DFT results

compound	symmetry	experiment	functional	remark	bulk elastic modulus [GPa]
Li2AuAs	P63/mmc, hexagonal	-	DFT (PBEsol)	-	58
HfTa2W3	Amm2, orthorhombic	-	PET-MAD-S 1.6 (machine-learned potential)	-	175
CaZnGe	F-43m, cubic	-	DFT (PBEsol)	-	55
YScAl2N4	P2/m	-	DFT (PBEsol)	-	214
SrYRu2Ge2	P4mm, tetragonal	-	DFT (PBEsol)	-	63
AgInTeSe	P1, triclinic	-	PET-OMAD-S (machine-learned potential)	-	60
BeMg4Se3Te2	Imm2, orthorhombic	-	DFT (PBEsol)	-	47
Y3PS2	Immm	-	SevenNet-l3i5 (machine-learned potential)	-	88
ordered Mg0.75Cd0.25S0.25Te0.75	R3m, rhombohedral	-	hybrid DFT (HSE06)	-	42
ordered Mg0.25Hg0.25Zn0.25Cd0.25Te	Cm, monoclinic	-	DFT (PBEsol)	-	41
MgMn2NAs	Cmcm	-	DFT (r2SCAN)	doubtful: a missing or small moment may come from starting with too little spin, or none	169
Li2MgCl2Br2	Cmmm	-	PET-MAD-S 1.6 (machine-learned potential)	-	25
fluorite-type magnesium fluoride	-	MgF2 (TiO2 type, P42/mnm): bulk modulus 101 GPa	DFT (PBEsol)	-	116
FeRuSi8	Cmmm, orthorhombic	-	DFT (PBEsol)	-	155
Ca2MnI6	P-31m, trigonal	-	rVV10	-	17
TiPtCu	P-6m2, hexagonal	-	DFT (PBEsol)	-	197
Sr2Zn2OSe2F2	I4/mmm, tetragonal	-	SevenNet-l3i5 (machine-learned potential)	-	65
AgHg2GaTe4	I-42m, tetragonal	-	SG4	-	45
MgLu2HfO6	R-3, rhombohedral	-	DFT (PBEsol)	-	114
Al3As2Sb	P3m1, trigonal	-	DFT (PBEsol)	-	64
LiAgCl2	P-4m2	-	AM05	-	27
Li3AgCl4	R3m, rhombohedral	-	DFT (PBEsol)	-	26
Zn3Si2GeP6	C2, monoclinic	-	B3LYP	-	80
MgHf2C	R3m	-	DFT (PBEsol)	-	102
Ru6Zn2Si3Ge	I4mm	-	DFT (PBEsol)	-	237
B2PN	I-42d, tetragonal	-	GFN1-xTB (tight binding)	-	243
CaPd5Si	P4/mmm, tetragonal	-	DFT (PBEsol)	-	140
Zr4AgCu	I422, tetragonal	-	DFT (PBEsol)	-	118
Ag2ZnAsS4	I-42m, tetragonal	-	DFT (PBEsol)	-	67
TiRu2NiAl2	Cmmm	-	DFT (PBEsol)	-	210
BaHfN2	I-42d, tetragonal	-	DFT (PBEsol)	-	90
Hf3Nb3Pd2	Immm	-	SevenNet-l3i5 (machine-learned potential)	-	142